Calculated properties

an N DB with three Ga back bonds near the SiO2/Al0.25Ga0.75N interfaces on the polar faces (1.0 Å into the Al0.25Ga0.75N from interface 2, the N face, (000-1), of Al0.25Ga0.75N against SiO2, total charge 0, reaction: N-H + H′2 → N-H′ + HH′) was studied in HISS (remark: one path at one site in one model; not checked against measurements), where its energy of the initial state relative to the neutral passivated site alone and H2 in the gas equals 0.00 eV, its energy of the transition state relative to the neutral passivated site alone and H2 in the gas equals 3.64 eV and its energy of the final state relative to the neutral passivated site alone and H2 in the gas equals 0.00 eV.

Within r²SCAN, an unsaturated As bond with As, Ga and In back-bonds, one each, near the interface of Al2O3 on As-terminated In0.5Ga0.5As(001) (1.4 Å into the In0.5Ga0.5As from interface 2, the lower As-terminated (001) face of In0.5Ga0.5As against Al2O3, total charge 0, reaction: As-H + H′2 → As-H′ + HH′) (remark: one path at one site in one model; an end point may not be fully relaxed; the path dips below its start; not checked against measurements) is found to have an energy of the initial state relative to the neutral passivated site alone and H2 in the gas of 0.15 eV.